formula, method, result
gaseous CoCl2(NH2Me), ωB97M-V//PBE0-D3(BJ), quartet → BS doublet spin-state energy ΔE 70.9 kJ/mol
gaseous MoOBr, r²SCAN-D4//PBE0-D3(BJ), energy of the broken-symmetry doublet relative to the quartet 44.1 kJ/mol